First-principles data

Compound, Space group, Functional, Mean atomic volume [Å3/atom]
triclinic C₁₇H₁₁FN₄O₃S₂, "P-1, no. 2", r2SCAN+rVV10, 10.8
Y2NiGa12, P4/nbm, r²SCAN, 17.9
orthorhombic NiInNbS₃, "Cmcm, no. 63", r²SCAN, 18.6
monoclinic Sr₂Ag₇Al₃, "P2/m, no. 10", r²SCAN, 20.9